Relaxed structures from a DFT study of O3 adsorbed on Rh(111) precovered with 9.9 CO per nm²

They can include metastable forms and reference structures, such as a clean host or a free molecule. Learned potentials proposed many of the starting structures, and made any amorphous part.

A slab (C10O13Rh64), relaxed in rev-vdW-DF2 with the first 32 atoms held:
87
Lattice="10.7803 0 0 -5.3901 9.336 0 0 0 25" pbc="T T F"
Rh 0 1.556 6
Rh 2.695 1.556 6
Rh 5.39 1.556 6
Rh 8.085 1.556 6
Rh -1.347 3.89 6
Rh 1.347 3.89 6
Rh 4.043 3.89 6
Rh 6.738 3.89 6
Rh -2.695 6.224 6
Rh 0 6.224 6
Rh 2.695 6.224 6
Rh 5.39 6.224 6
Rh -4.043 8.558 6
Rh -1.348 8.558 6
Rh 1.348 8.558 6
Rh 4.043 8.558 6
Rh 1.347 0.778 8.2
Rh 4.043 0.778 8.2
Rh 6.738 0.778 8.2
Rh 9.433 0.778 8.2
Rh 0 3.112 8.2
Rh 2.695 3.112 8.2
Rh 5.39 3.112 8.2
Rh 8.085 3.112 8.2
Rh -1.347 5.446 8.2
Rh 1.347 5.446 8.2
Rh 4.043 5.446 8.2
Rh 6.738 5.446 8.2
Rh -2.695 7.78 8.2
Rh 0 7.78 8.2
Rh 2.695 7.78 8.2
Rh 5.39 7.78 8.2
Rh 1.334 2.341 10.349
Rh 2.682 0.001 10.373
Rh 5.389 0.001 10.357
Rh 4.035 2.344 10.373
Rh 6.709 2.339 10.382
Rh 9.422 2.341 10.368
Rh -2.693 4.667 10.371
Rh -0.012 4.674 10.368
Rh 2.698 4.671 10.377
Rh 5.378 4.673 10.38
Rh -1.366 7.024 10.382
Rh 1.347 7.018 10.389
Rh 4.038 7.005 10.363
Rh 6.727 7.01 10.38
Rh 2.681 9.328 10.389
Rh 5.389 9.331 10.377
Rh 2.665 1.573 12.54
Rh 5.386 1.528 12.631
Rh -0.01 1.551 12.631
Rh 8.103 1.554 12.635
Rh 1.347 3.9 12.632
Rh 6.735 3.899 12.632
Rh -2.704 6.221 12.631
Rh 0.01 6.209 12.635
Rh 2.694 6.217 12.638
Rh 5.394 6.222 12.634
Rh -1.326 8.575 12.631
Rh 1.349 8.557 12.578
Rh 4.048 8.562 12.638
Rh -1.345 3.889 12.657
Rh 4.041 3.862 12.673
Rh -4.019 8.573 12.673
C 1.342 2.336 14.019
C 6.846 2.398 14.048
C -1.35 6.874 14.048
C 9.369 0.738 14.1
C 1.351 5.518 14.1
C 6.697 5.468 14.092
C 3.996 7.027 14.075
O 4.606 0.452 14.291
C 4.044 3.784 14.526
C -1.326 3.876 14.516
C -3.952 8.609 14.526
O 1.231 8.623 14.56
O 1.429 2.285 15.196
O 6.779 2.37 15.223
O -1.36 6.946 15.223
O 0.178 9.233 15.2
O 9.402 0.752 15.274
O 1.354 5.482 15.274
O 6.703 5.465 15.268
O 4.02 7.013 15.251
O 4.057 3.738 15.67
O -1.313 3.868 15.661
O -3.908 8.62 15.67

A slab (C10O13Rh64), relaxed in rev-vdW-DF2 with the first 32 atoms held:
87
Lattice="10.7803 0 0 -5.3901 9.336 0 0 0 25" pbc="T T F"
Rh 0 1.556 6
Rh 2.695 1.556 6
Rh 5.39 1.556 6
Rh 8.085 1.556 6
Rh -1.347 3.89 6
Rh 1.347 3.89 6
Rh 4.043 3.89 6
Rh 6.738 3.89 6
Rh -2.695 6.224 6
Rh 0 6.224 6
Rh 2.695 6.224 6
Rh 5.39 6.224 6
Rh -4.043 8.558 6
Rh -1.348 8.558 6
Rh 1.348 8.558 6
Rh 4.043 8.558 6
Rh 1.347 0.778 8.2
Rh 4.043 0.778 8.2
Rh 6.738 0.778 8.2
Rh 9.433 0.778 8.2
Rh 0 3.112 8.2
Rh 2.695 3.112 8.2
Rh 5.39 3.112 8.2
Rh 8.085 3.112 8.2
Rh -1.347 5.446 8.2
Rh 1.347 5.446 8.2
Rh 4.043 5.446 8.2
Rh 6.738 5.446 8.2
Rh -2.695 7.78 8.2
Rh 0 7.78 8.2
Rh 2.695 7.78 8.2
Rh 5.39 7.78 8.2
Rh 2.69 0 10.385
Rh 5.391 0.008 10.351
Rh 1.345 2.332 10.366
Rh 4.042 2.339 10.382
Rh 6.73 2.341 10.387
Rh 9.42 2.329 10.369
Rh -0.006 4.677 10.366
Rh 2.689 4.674 10.365
Rh 5.386 4.678 10.366
Rh 8.077 4.673 10.357
Rh -1.352 7.01 10.389
Rh 1.346 7.006 10.391
Rh 4.044 6.997 10.367
Rh 6.735 7 10.368
Rh 2.694 9.331 10.397
Rh 5.381 9.334 10.366
Rh -0.01 1.557 12.615
Rh 2.711 1.555 12.643
Rh 5.362 1.584 12.559
Rh 8.047 1.552 12.646
Rh -1.346 3.89 12.611
Rh 1.322 3.888 12.61
Rh 5.389 6.214 12.569
Rh -1.317 8.59 12.57
Rh 1.322 8.554 12.575
Rh 4.024 3.889 12.661
Rh 6.745 3.9 12.655
Rh -2.689 6.249 12.674
Rh 2.684 6.237 12.68
Rh -0.008 6.259 12.673
Rh 4.043 8.542 12.682
Rh -4.032 8.552 12.683
C 5.38 4.671 14.024
C 0.008 0.032 14.081
C -0.02 3.092 14.073
C 2.549 4.631 14.071
C -2.582 4.655 14.071
C 3.372 7.378 14.202
C -3.083 7.558 14.175
O 5.277 1.359 14.522
C 2.662 1.539 14.509
C 8.048 1.552 14.515
C -0.037 6.242 14.535
O 0.985 8.68 14.557
O -0.266 9.268 14.752
O -0.025 3.097 15.247
O -2.587 4.615 15.246
O 2.549 4.58 15.246
O 5.383 4.779 15.198
O 0.009 0.077 15.258
O -2.966 7.62 15.337
O 3.377 7.371 15.368
O 2.583 1.526 15.651
O 8.099 1.569 15.658
O -0.068 6.185 15.678

A slab (C10O13Rh64), relaxed in rev-vdW-DF2 with the first 32 atoms held:
87
Lattice="10.7803 0 0 -5.3901 9.336 0 0 0 25" pbc="T T F"
Rh 0 1.556 6
Rh 2.695 1.556 6
Rh 5.39 1.556 6
Rh 8.085 1.556 6
Rh -1.347 3.89 6
Rh 1.347 3.89 6
Rh 4.043 3.89 6
Rh 6.738 3.89 6
Rh -2.695 6.224 6
Rh 0 6.224 6
Rh 2.695 6.224 6
Rh 5.39 6.224 6
Rh -4.043 8.558 6
Rh -1.348 8.558 6
Rh 1.348 8.558 6
Rh 4.043 8.558 6
Rh 1.347 0.778 8.2
Rh 4.043 0.778 8.2
Rh 6.738 0.778 8.2
Rh 9.433 0.778 8.2
Rh 0 3.112 8.2
Rh 2.695 3.112 8.2
Rh 5.39 3.112 8.2
Rh 8.085 3.112 8.2
Rh -1.347 5.446 8.2
Rh 1.347 5.446 8.2
Rh 4.043 5.446 8.2
Rh 6.738 5.446 8.2
Rh -2.695 7.78 8.2
Rh 0 7.78 8.2
Rh 2.695 7.78 8.2
Rh 5.39 7.78 8.2
Rh 1.334 2.342 10.349
Rh 2.682 0.002 10.373
Rh 5.389 0.001 10.357
Rh 4.035 2.345 10.373
Rh 6.709 2.339 10.381
Rh 9.422 2.341 10.368
Rh -2.693 4.667 10.371
Rh -0.012 4.674 10.368
Rh 2.698 4.672 10.376
Rh 5.378 4.673 10.38
Rh -1.366 7.024 10.381
Rh 1.347 7.018 10.389
Rh 4.038 7.005 10.363
Rh 6.727 7.011 10.38
Rh 2.681 9.329 10.389
Rh 5.388 9.332 10.377
Rh 2.664 1.574 12.541
Rh 5.384 1.53 12.629
Rh -0.01 1.552 12.631
Rh 8.101 1.556 12.636
Rh 1.346 3.902 12.63
Rh 6.735 3.901 12.631
Rh -2.705 6.222 12.631
Rh 0.008 6.211 12.635
Rh 2.693 6.218 12.639
Rh 5.392 6.223 12.635
Rh -1.327 8.577 12.629
Rh 1.347 8.558 12.579
Rh 4.047 8.564 12.639
Rh -1.345 3.889 12.657
Rh 4.04 3.863 12.673
Rh -4.02 8.574 12.673
C 1.342 2.338 14.018
C 6.845 2.403 14.048
C -1.353 6.875 14.049
C 9.36 0.733 14.101
C 1.35 5.532 14.1
C 6.699 5.469 14.092
C 3.997 7.029 14.076
O 4.597 0.458 14.287
C 4.039 3.791 14.527
C -1.319 3.873 14.515
C -3.956 8.613 14.527
O 1.224 8.63 14.56
O 1.423 2.291 15.195
O 6.777 2.377 15.223
O -1.365 6.947 15.224
O 0.171 9.238 15.199
O 9.395 0.75 15.275
O 1.353 5.494 15.274
O 6.705 5.466 15.268
O 4.02 7.016 15.252
O 4.048 3.749 15.671
O -1.3 3.862 15.66
O -3.915 8.627 15.671

A slab (C10O13Rh64), relaxed in rev-vdW-DF2 with the first 32 atoms held:
87
Lattice="10.7803 0 0 -5.3901 9.336 0 0 0 25" pbc="T T F"
Rh 0 1.556 6
Rh 2.695 1.556 6
Rh 5.39 1.556 6
Rh 8.085 1.556 6
Rh -1.347 3.89 6
Rh 1.347 3.89 6
Rh 4.043 3.89 6
Rh 6.738 3.89 6
Rh -2.695 6.224 6
Rh 0 6.224 6
Rh 2.695 6.224 6
Rh 5.39 6.224 6
Rh -4.043 8.558 6
Rh -1.348 8.558 6
Rh 1.348 8.558 6
Rh 4.043 8.558 6
Rh 1.347 0.778 8.2
Rh 4.043 0.778 8.2
Rh 6.738 0.778 8.2
Rh 9.433 0.778 8.2
Rh 0 3.112 8.2
Rh 2.695 3.112 8.2
Rh 5.39 3.112 8.2
Rh 8.085 3.112 8.2
Rh -1.347 5.446 8.2
Rh 1.347 5.446 8.2
Rh 4.043 5.446 8.2
Rh 6.738 5.446 8.2
Rh -2.695 7.78 8.2
Rh 0 7.78 8.2
Rh 2.695 7.78 8.2
Rh 5.39 7.78 8.2
Rh 2.69 0.003 10.375
Rh 5.386 0.002 10.372
Rh 8.08 0 10.364
Rh 10.767 0.007 10.361
Rh 1.352 2.332 10.382
Rh 4.037 2.337 10.375
Rh 6.732 2.338 10.362
Rh 9.428 2.336 10.372
Rh -0.003 4.672 10.373
Rh 2.682 4.677 10.361
Rh 5.387 4.678 10.384
Rh 8.081 4.671 10.362
Rh -1.354 7.005 10.363
Rh 1.345 7.006 10.366
Rh 4.05 6.997 10.371
Rh 6.728 6.999 10.386
Rh 8.052 1.517 12.566
Rh -0.017 1.579 12.637
Rh 5.368 1.585 12.589
Rh -1.358 3.896 12.641
Rh 1.319 3.893 12.639
Rh 4.034 3.889 12.64
Rh 6.736 3.889 12.64
Rh -2.695 6.224 12.65
Rh 2.696 6.222 12.594
Rh 0.017 6.273 12.57
Rh -4.046 8.566 12.639
Rh -1.385 8.563 12.585
Rh 4.045 8.559 12.592
Rh 2.711 1.546 12.68
Rh 5.352 6.246 12.673
Rh 1.334 8.568 12.737
C 10.735 0.038 14.032
C 2.64 4.684 14.034
C 5.434 3.115 14.067
C -0.067 3.154 14.104
C -2.675 4.646 14.079
C -2.669 7.73 14.07
C 7.42 0.491 14.175
C 0.625 7.32 14.176
C 2.757 1.518 14.534
C 5.295 6.28 14.529
O 5.417 3.037 15.242
O 2.649 4.764 15.212
O -2.609 7.803 15.243
O 5.28 9.327 15.21
O 7.479 0.591 15.338
O -0.046 3.138 15.278
O 8.082 4.639 15.256
O 0.587 7.217 15.34
O 2.769 1.512 15.68
O 5.279 6.287 15.675
O -1.038 5.735 17.486
O -3.159 5.851 17.987
O -2.036 5.267 18.123

A slab (C10O13Rh64), relaxed in rev-vdW-DF2 with the first 32 atoms held:
87
Lattice="10.7803 0 0 -5.3901 9.336 0 0 0 25" pbc="T T F"
Rh 0 1.556 6
Rh 2.695 1.556 6
Rh 5.39 1.556 6
Rh 8.085 1.556 6
Rh -1.347 3.89 6
Rh 1.347 3.89 6
Rh 4.043 3.89 6
Rh 6.738 3.89 6
Rh -2.695 6.224 6
Rh 0 6.224 6
Rh 2.695 6.224 6
Rh 5.39 6.224 6
Rh -4.043 8.558 6
Rh -1.348 8.558 6
Rh 1.348 8.558 6
Rh 4.043 8.558 6
Rh 1.347 0.778 8.2
Rh 4.043 0.778 8.2
Rh 6.738 0.778 8.2
Rh 9.433 0.778 8.2
Rh 0 3.112 8.2
Rh 2.695 3.112 8.2
Rh 5.39 3.112 8.2
Rh 8.085 3.112 8.2
Rh -1.347 5.446 8.2
Rh 1.347 5.446 8.2
Rh 4.043 5.446 8.2
Rh 6.738 5.446 8.2
Rh -2.695 7.78 8.2
Rh 0 7.78 8.2
Rh 2.695 7.78 8.2
Rh 5.39 7.78 8.2
Rh 6.729 7.007 10.348
Rh 2.695 0.006 10.377
Rh 5.378 0.001 10.388
Rh 10.776 0.004 10.373
Rh 1.348 2.341 10.382
Rh 4.04 2.335 10.357
Rh 6.73 2.343 10.387
Rh 9.42 2.338 10.355
Rh 0.009 4.663 10.374
Rh 2.689 4.664 10.382
Rh 5.384 4.665 10.377
Rh 8.081 4.667 10.364
Rh -1.349 7.005 10.364
Rh 1.338 7.011 10.355
Rh 4.037 7.004 10.374
Rh 2.699 9.333 10.382
Rh -2.701 6.227 12.512
Rh -0.001 1.552 12.634
Rh 2.691 1.556 12.639
Rh 5.384 1.559 12.638
Rh 8.069 1.554 12.636
Rh -1.361 3.906 12.582
Rh 4.041 3.893 12.64
Rh -0.02 6.227 12.582
Rh 2.699 6.226 12.636
Rh 5.388 6.226 12.589
Rh -4.046 8.559 12.588
Rh 1.342 8.572 12.636
Rh 1.308 3.913 12.665
Rh 6.761 3.945 12.686
Rh -1.385 8.51 12.689
Rh 4.069 8.543 12.672
C 9.423 2.341 14.02
C 1.336 7.007 14.02
C 1.353 0.797 14.056
C 6.704 0.793 14.093
C 4.05 2.328 14.075
C 4.034 5.435 14.057
C 1.259 3.943 14.518
C 6.862 4.099 14.527
C -1.483 8.32 14.528
C 4.089 8.529 14.525
O 1.346 0.722 15.232
O -1.358 2.433 15.199
O 4.101 5.48 15.234
O 1.256 6.962 15.199
O 6.711 0.79 15.27
O 4.045 2.331 15.253
O 1.248 3.95 15.664
O 6.922 4.155 15.672
O -1.515 8.217 15.671
O 4.073 8.535 15.671
O 6.635 7.141 16.445
O 6.709 6.558 17.584
O -3.931 7.285 18.614

A slab (C10O13Rh64), relaxed in rev-vdW-DF2 with the first 32 atoms held:
87
Lattice="10.7803 0 0 -5.3901 9.336 0 0 0 25" pbc="T T F"
Rh 0 1.556 6
Rh 2.695 1.556 6
Rh 5.39 1.556 6
Rh 8.085 1.556 6
Rh -1.347 3.89 6
Rh 1.347 3.89 6
Rh 4.043 3.89 6
Rh 6.738 3.89 6
Rh -2.695 6.224 6
Rh 0 6.224 6
Rh 2.695 6.224 6
Rh 5.39 6.224 6
Rh -4.043 8.558 6
Rh -1.348 8.558 6
Rh 1.348 8.558 6
Rh 4.043 8.558 6
Rh 1.347 0.778 8.2
Rh 4.043 0.778 8.2
Rh 6.738 0.778 8.2
Rh 9.433 0.778 8.2
Rh 0 3.112 8.2
Rh 2.695 3.112 8.2
Rh 5.39 3.112 8.2
Rh 8.085 3.112 8.2
Rh -1.347 5.446 8.2
Rh 1.347 5.446 8.2
Rh 4.043 5.446 8.2
Rh 6.738 5.446 8.2
Rh -2.695 7.78 8.2
Rh 0 7.78 8.2
Rh 2.695 7.78 8.2
Rh 5.39 7.78 8.2
Rh 2.69 0.003 10.376
Rh 5.386 0.003 10.374
Rh 8.08 0 10.366
Rh 10.766 0.007 10.361
Rh 1.352 2.332 10.382
Rh 4.037 2.337 10.376
Rh 6.732 2.338 10.363
Rh 9.427 2.336 10.373
Rh -0.004 4.672 10.374
Rh 2.682 4.677 10.361
Rh 5.388 4.678 10.385
Rh 8.081 4.67 10.362
Rh -1.354 7.005 10.363
Rh 1.345 7.007 10.366
Rh 4.05 6.998 10.371
Rh 6.728 6.999 10.385
Rh 8.052 1.517 12.568
Rh -0.017 1.579 12.637
Rh 5.367 1.586 12.59
Rh -1.359 3.897 12.644
Rh 1.319 3.894 12.637
Rh 4.034 3.889 12.641
Rh 6.737 3.889 12.646
Rh -2.695 6.225 12.646
Rh 2.696 6.222 12.592
Rh 0.018 6.273 12.569
Rh -4.046 8.566 12.641
Rh -1.385 8.562 12.59
Rh 4.045 8.559 12.592
Rh 2.711 1.547 12.68
Rh 5.352 6.246 12.672
Rh 1.332 8.567 12.742
C 10.736 0.04 14.033
C 2.639 4.688 14.033
C 5.439 3.116 14.07
C -0.067 3.151 14.104
C -2.669 4.653 14.087
C -2.673 7.737 14.071
C 7.428 0.484 14.178
C 0.596 7.332 14.179
C 2.757 1.522 14.535
C 5.291 6.283 14.526
O 5.418 3.036 15.245
O 2.647 4.769 15.21
O -2.614 7.795 15.245
O 5.28 9.329 15.21
O 7.492 0.584 15.341
O -0.042 3.137 15.278
O -2.687 4.663 15.264
O 0.54 7.228 15.342
O 2.766 1.521 15.681
O 5.273 6.294 15.672
O 5.453 0.071 17.831
O 4.843 0.151 18.946
O 3.606 0.449 18.933
